{"formula": "rutile-type TiO2 with 2 substitutional Al on the Ti sublattice and 1 vacancy on the O sublattice per 8-formula-unit cell", "case": "(110) film, biaxial strain ε = +2%, minimum-energy configuration among those sampled, Cm space group", "xc": "r2SCAN+rVV10", "remark": "not checked against measurements", "effective coordination number (ECN) of titanium": 5.3, "largest titanium shift from the ideal position [Å]": 0.42, "largest oxygen shift from the ideal position [Å]": 0.30}
{"formula": "H_i in amorphous InGaZnO4 with a low mass density of 5.53 g/cm³", "case": "168-atom supercell, sample 4", "xc": "HSE06 (relaxed in HSE06)", "remark": "a learned potential made the glass; the activation energy is too high, to judge by measurements; corrected for the glass's own relaxation", "effective long-range hopping barrier with the deepest site as energy zero, charge +1 [eV]": 1.33}
{"formula": "gaseous N,N'-diisopropyl-N'',N''-dimethylguanidine (Hguan)", "case": "N atom (bonded to 2 C), isolated molecule", "xc": "r2SCAN+rVV10", "length of the shortest nitrogen–carbon bond [Å]": 1.28, "maximum N–C bond length [Å]": 1.45}
{"formula": "Ru2Al3", "sg": "I4/mmm", "case": "O substituting for Al in an off-center position, Al site, Wyckoff 4e", "xc": "r2SCAN + defect scattering theory", "remark": "not checked against measurements", "Tr(Δρ0)/(3c) (c → 0) [μΩ cm per at.%]": 53.7, "dilute-limit defect resistivity per at.% for current along a [μΩ cm per at.%]": 18.5, "residual resistivity increase per at.% of defects along [001], dilute limit [μΩ cm per at.%]": 124}
{"formula": "bare Ru(0001)", "case": "tricarbonyl(2,3-dimethylbutadiene)ruthenium adsorbed on a full inhibitor layer of 3-hexyne (bound by hexyne → C6H9* + ½ H2; 3.2 per nm²), 1.57 nm² cell, gas at 10 Pa", "xc": "transition-state theory on r2SCAN+rVV10", "remark": "not checked against measurements; with estimated vibrations", "log10 of the fractional coverage of physisorbed or chemisorbed intact molecules in equilibrium with the gas at 250 °C, not counting reactions": -10.6}
{"formula": "anatase TiO2 co-doped with 1 La and 1 V on Ti sites per 8 formula units", "case": "most stable configuration found, fully relaxed cell, Cm symmetry, parent anatase axes a ≤ b", "xc": "DFT-LDA", "remark": "the same calculation in r2SCAN+rVV10 missed its lab check; functionals give different space groups; the cell is polar, so this may be a frozen ferroelectric's response", "soft-mode frequency along the a axis [cm-1]": 80, "wavenumber of the soft transverse optical phonon polarised along b [cm-1]": 75, "soft-mode frequency along the c axis [cm-1]": 205, "relative contribution of the soft mode to the lattice dielectric constant along a": 0.16, "soft-mode share of the b-axis lattice permittivity": 0.34, "soft-mode fraction of the ionic dielectric constant along c": 0.21}
{"formula": "breaking of the Si-N bond by HF2⁻(aq) in SiN_x modeled as the cluster Si(NH2)(OH)2-N(SiH3)2", "case": "1 M etchant, 3 more waters treated explicitly, associative channel", "xc": "ωB97M-V/SMD//B3LYP-D4", "remark": "this method missed its lab check; probably overstates the barrier, as another protonated group would leave first; ωB97M-V's Si-N barriers are far below those from measured etch rates", "in vacuo electronic energy contribution to the free energy of activation at 25 °C [kJ/mol]": 64.9, "implicit solvation contribution to the free energy barrier at 25 °C [kJ/mol]": -2.9, "zero-point correction to the Gibbs free energy barrier at 25 °C [kJ/mol]": -4.6, "thermal enthalpy correction to ΔG‡ (excluding ZPE) at 25 °C [kJ/mol]": -4.0, "contribution of the entropy of activation to ΔG‡ at 25 °C (−TΔS‡) [kJ/mol]": 8.5}
{"formula": "elementary step SiF3CH3* → CH3* + SiF3* over the Si termination of hexagonal MoSi2(10-11)", "xc": "optB88-vdW//rev-vdW-DF2", "remark": "not checked against measurements", "reaction energy at infinite separation of the adsorbed species [eV]": -0.17}
{"formula": "the gas-phase ligand exchange MoCl5 + SiH(CH3)3 → MoHCl4 + SiCl(CH3)3", "xc": "transition-state theory with Eckart tunneling on ωB97M-V//ωB97X-D3(BJ)", "remark": "not checked against measurements", "log10 k_HPL at 100 °C (k in cm³/molecule/s)": -17.2, "log10 k_HPL at 200 °C (k in cm³/molecule/s)": -16.8, "log10 k_HPL at 300 °C (k in cm³/molecule/s)": -16.4, "log10 k_HPL at 400 °C (k in cm³/molecule/s)": -16.2}
{"formula": "pyridine adsorbed on the clean W(110) surface", "case": "adsorbed as the whole molecule, 0.88 per square nanometre", "xc": "rev-vdW-DF2", "shortest bond from adsorbate N to surface W [Å]": 2.09}
{"formula": "the reaction CH3CHCH* → CH2CHCH* + H* on Al/Rh-terminated RhAl(110)", "xc": "RPBE//rev-vdW-DF2", "remark": "not checked against measurements", "reaction energy at infinite separation of the adsorbed species [eV]": 0.49}
{"formula": "low quartz (silica)", "case": "Zr_Si-P_Si, charge +1, C1 symmetry, atom: the defect's P, with 4 O as neighbours", "xc": "DFT (r2SCAN)", "maximum eigenvalue of the atom's 3×3 on-site Hessian block (all other atoms frozen) [eV/Å²]": 71.8, "on-site IFC (intermediate axis, other atoms fixed) [eV/Å²]": 64.2, "lowest eigenvalue of the single-atom Hessian (all other atoms frozen) [eV/Å²]": 62.4}
{"formula": "α-quartz GeO2", "sg": "P3121", "case": "Mg on Ge's site", "xc": "DD-RSH-CAM", "full width at half maximum of the emission band at 300 K for electron capture at charge -1 [eV]": 0.83}
{"formula": "gaseous RuCl2Br", "case": "name: bromodichlororuthenium", "xc": "PBE0-D3(BJ)//ωB97X-D3(BJ)", "remark": "not checked against measurements", "vertical IE [eV]": 9.38, "vertical EA [eV]": 2.92, "AEA [eV]": 3.57, "anion VDE [eV]": 4.02}
{"formula": "rock-salt phase of Al0.67Sc0.33N containing 8.33 at.% Mg (cation basis) and 8.33 at.% O (anion basis)", "case": "cell and ions relaxed to zero stress, single Al28Sc16Mg4N44O4 SQS cell", "xc": "HSE06 on r2SCAN+rVV10 geometries", "remark": "not checked against measurements", "VBO vs. wurtzite phase, anion-site alignment [eV]": 0.86, "CBO with respect to the wurtzite phase (anion-aligned, positive if higher than in wurtzite) [eV]": -0.78}
{"formula": "bare β-Ga2O3(010)", "case": "Mo atom (in ClMoO2; bonded to 2 O and Cl, and to 2 O of the surface) of the adsorbed product of the step MoO2Cl2 → MoO2Cl* + Cl*, coverage 0.73 per nm²", "xc": "HSE06 ΔSCF on r2SCAN+rVV10 geometries", "remark": "its lab check passed, but had no case like this; the surface is metastable, as it has a lower form; its calibration, in a metal, may not carry over; the product may have lower forms; less sure, as electrons probably drifted into a level that the hole pulls down; functionals disagree widely; less sure for a transition metal in a compound", "EB(Mo 3d5/2) (adsorbate-free surface E_vac = 0, calibrated to one experimental line) [eV]": 239.36}
{"formula": "wurtzite gallium nitride", "sg": "P63mc", "case": "Sn_Ga-O_N, defect charge of 0", "xc": "DFT (r2SCAN)", "mean QTAIM charge q(N) of 2 atoms 3.5 Å from the centre of the defect [e]": -1.61, "mean QTAIM charge q(N) of 2 atoms 3.7 Å from the centre of the defect [e]": -1.60, "mean QTAIM charge q(Ga) of 2 atoms 4.1 Å from the centre of the defect [e]": 1.62, "Ga Bader charge (one atom, 4.2 Å from the defect center) [e]": 1.62}
{"formula": "LaAuAl", "sg": "Pnma", "case": "structure optimized with r2SCAN, axes chosen so that a > c > b", "xc": "LAK", "resistivity–mean free path product for transport along a, constant-λ approximation [×10⁻¹⁶ Ω m²]": 16.8, "b-axis ρ₀λ figure of merit in the constant-mean-free-path approximation [×10⁻¹⁶ Ω m²]": 17.0, "ρλ along the c axis at constant λ [×10⁻¹⁶ Ω m²]": 21.0, "resistivity-mean free path product ρλ in the constant-λ approximation (from the orientationally averaged conductivity) [×10⁻¹⁶ Ω m²]": 18.1}
{"formula": "the aqueous reaction H2O2 + Ga(OH)2(NH2)(H2O) → Ga(OH)2(ONH2)(H2O) + H2O", "case": "undissociated molecules at 1 mol/L in pure water, no explicit solvent", "xc": "DLPNO-CCSD(T)/CBS//B3LYP-D4 plus ωB97M-V/SMD solvation", "remark": "checked against only a few measurements", "ΔG_rxn at 25 °C [kJ/mol]": -76.9}
{"formula": "hydrogenated amorphous silicon, with 10% H (modelled as H12Si108)", "case": "reaction Si-H + HF → Si-F + H2 of one molecule with one Si-H bond, at one 1.49 Å bond picked for a low transition state, with the attacked Si bonded to H at 1.49, H at 1.49, Si at 2.30 and Si at 2.30 Å, and the leaving H to Si at 1.49 Å, the 2nd of 2 such", "xc": "rev-vdW-DF2 on r2SCAN+rVV10 geometries", "remark": "barely checked against measurements; a learned potential made the glass; other bonds change too; probably about 0.2 eV too low, to judge by coupled cluster on molecules; the highest of 2 saddles", "activation energy Ea from the lowest-energy pre-reaction state at the bond [eV]": 1.41}
{"formula": "cubic indium(III) oxide", "case": "point defect Sn_In, charge +1, on the In site with 6 O at 2.18 Å, atom: O with 1 Sn at 2.09 Å and 3 In at 2.17 to 2.27 Å, 2.1 Å from the defect", "xc": "HSE06 ΔSCF on r2SCAN geometries", "remark": "such values missed their lab check", "O 1s binding energy shift with respect to the pristine bulk [eV]": 0.70}
{"formula": "4-atom Cu nanocluster on Mo(110) with O occupying threefold hollows in a (2×1) superstructure at 50% of a monolayer", "case": "lowest-energy geometry found, no chemical reaction with the support", "xc": "DFT (PBEsol)", "remark": "the same calculation in r2SCAN+rVV10 missed its lab check; a larger cell may hold a lower, longer shape", "energy gain per atom on clustering of isolated adatoms (positive if clustering is favorable) [eV]": 0.25, "dissociation energy for loss of one atom as an isolated adatom [eV]": 0.18, "E_form per atom (vs. bulk metal) [eV]": 0.81, "average binding energy per atom of the supported cluster, free-atom reference (positive = bound) [eV]": 3.26}
{"formula": "copper dialuminide", "sg": "I4/mcm", "case": "Co impurity, chemical potentials bounded by the elemental phases or spontaneous vacancy formation, competing compounds not considered", "xc": "optB86b-vdW on r2SCAN geometries", "remark": "the same calculation in r2SCAN missed its lab check; this route is in doubt", "activation energy for Al-vacancy-mediated diffusion at equilibrium under Cu-rich conditions, referenced to the most stable site [eV]": 3.07, "Q (V_Al mechanism, equilibrium, Al-rich, from the most stable site) [eV]": 4.03}
{"formula": "polar orthorhombic (Pca2_1) Hf0.5Zr0.5O2, Al on 6.25% of cation sites, compensating O vacancies on 1.56% of O sites, uncompensated O vacancies on 1.56% of O sites", "case": "cell and ions relaxed to zero stress, single Hf15Zr15Al2O62 SQS cell", "xc": "DFT (PBEsol)", "remark": "not checked against measurements", "one third of the trace of the static dielectric tensor at fixed strain": 25.8, "mean high-frequency relative permittivity": 5.49, "clamped static relative permittivity along a (long axis)": 22.0, "strain-clamped static dielectric constant εbb": 26.8, "clamped static relative permittivity along the polar axis c": 28.5}
{"formula": "Pca2₁ Hf0.5Zr0.5O2 with 6.25% Y on cation sites, compensated by vacancies on 1.56% of O sites", "case": "-3% biaxially strained (111) film, disorder represented by a single Hf15Zr15Y2O63 SQS, concerted polarization flip along the tetragonal pathway", "xc": "r2SCAN+rVV10", "remark": "not checked against measurements", "ΔEsw (switching barrier) [meV per formula unit]": 35.1, "E_reversed − E_initial (dopants fixed in place) [meV per formula unit]": 20.6, "switched charge density along c divided by two (Ps) [μC/cm2]": 52.3, "spontaneous polarization Ps perpendicular to the film plane [μC/cm2]": 31.5}
{"formula": "zinc blende Ge0.5Si0.5", "case": "point defect O_Ge", "xc": "DFT (r2SCAN)", "dNN(O–Si) at q = 0 [Å]": 1.70, "O dopant offset from the lattice site at q = 0 [Å]": 1.00, "dNN(O–Si) at q = -1 [Å]": 1.69, "O dopant offset from the lattice site at q = -1 [Å]": 1.26}
{"formula": "monoclinic (P21/c) Hf0.5Zr0.5O2 where La and Al occupy 6.25% and 6.25% of the cation sites and compensating vacancies occupy 3.12% of the O sites", "case": "cell and ions relaxed to zero stress, single Hf14Zr14La2Al2O62 SQS cell", "xc": "r2SCAN+rVV10", "effective CN of La": 6.9, "average bond length of La [Å]": 2.402, "effective CN of Hf": 6.5, "average bond length of Hf [Å]": 2.119, "effective CN of Zr": 6.5, "average bond length of Zr [Å]": 2.139}
{"formula": "rearranged configuration of clean monoclinic HfO2(001) after HBr adsorption at 2.8 molecules/nm²", "case": "reaction HBr(g) → HBr(surface, split or whole), 1.05 nm² surface cell", "xc": "rev-vdW-DF2//r2SCAN+rVV10", "remark": "not checked against measurements", "coverage-averaged reaction energy, 0 → this coverage [eV]": -1.88, "interval-averaged reaction energy (coverage from 0.9/nm² to the current coverage) [eV]": -1.50}
{"formula": "tetragonal (P42/nmc) Hf0.25Zr0.75O2 with Sr on 3.12% of the cation sites and compensating vacancies on 1.56% of the O sites", "case": "stress-free, one quasi-random Zr24Hf7SrO63 cell", "xc": "r2SCAN+rVV10", "remark": "the tetragonal cell is distorted, and is tetragonal only on average", "crystal volume per cation-sublattice site [Å^3]": 33.67}
{"formula": "otherwise H-covered 4H-SiC(000-1) with bilayer steps", "case": "reaction SiH3* + H* → SiH2* + H2(g) (elimination from an adsorbed fragment; the group's H leaves with the other site's H) at two neighbouring atoms of a step's edge (Si-SiH3 and Si-H), 2.62 nm² cell", "xc": "rev-vdW-DF2//r2SCAN+rVV10", "remark": "not checked against measurements", "forward activation energy [eV]": 2.99, "backward barrier from the adsorbed products [eV]": 1.70}
{"formula": "amorphous 5:1:6 indium-gallium-zinc oxide", "case": "Zn atom (bonded to 5 O at 2.00 to 2.14 Å), non-defective cell, melt-quench realization 4", "xc": "HSE06 on r2SCAN geometries", "remark": "such values missed their lab check; a learned potential made the glass", "electric quadrupole interaction constant C_Q(⁶⁷Zn) [MHz]": -12.6}
{"formula": "the gas-phase dissociative electron attachment e⁻ + Si2H5Cl → Si2H5⁻ + Cl", "case": "parent molecule: chlorodisilane", "xc": "CCSD(T)//ωB97X-D3(BJ)", "remark": "not checked against measurements", "minimum energy thermochemically required for the reaction at 0 K [eV]": 2.67}